Compound	Symmetry	System	Method	Remark	Result
NbMnPt14	P4/mmm	neutral Pt vacancy (site 2 of 5), 32-atom cell	HISS	doubtful	net spin magnetic moment per cell 17.71 μB
Mg3BN3	P4/mmm	Mn at the Mg position (5-fold site), on 1 of 24 sublattice sites	OFR2	-	net spin magnetic moment per cell 5 μB; maximum local spin moment 4.122 μB
AuInCr4S8	F-43m	neutral In-on-Cr antisite, 28-atom cell	r²SCAN-L	-	net spin magnetic moment per cell 21 μB; maximum local spin moment 2.946 μB
NaCoNi2O6	C2/m	F at the O position (site 1 of 2), on 1 of 30 sublattice sites	r2SCAN meta-GGA	-	net spin magnetic moment per cell 1 μB; maximum local spin moment 0.593 μB
SrCa3O4	Pm-3m	Sc at the Sr position, on 1 of 4 sublattice sites	SCAN	doubtful: the moment doesn't fit the electron count, so bands are partly filled on this k-mesh	net spin magnetic moment per cell 0.778 μB; maximum local spin moment 0.110 μB
ScNiAlO4	Imma	neutral Al-site vacancy, periodic cell with 28 atoms	r2SCAN meta-GGA	not the ground state	net spin magnetic moment per cell 5 μB; maximum local spin moment 1.242 μB
HfV2MoO6	R3	Ti at the vanadium position (site 1 of 2), on 1 of 8 sublattice sites	DFT (PBEsol)	-	net spin magnetic moment per cell 6.999 μB; maximum local spin moment 1.751 μB
chalcopyrite AgGaTe2	-	Hf at the Ag position, on 1 of 8 sublattice sites	r2SCAN meta-GGA	doubtful: the moment doesn't fit the electron count, so bands are partly filled on this k-mesh	net spin magnetic moment per cell 1.653 μB; maximum local spin moment 0.591 μB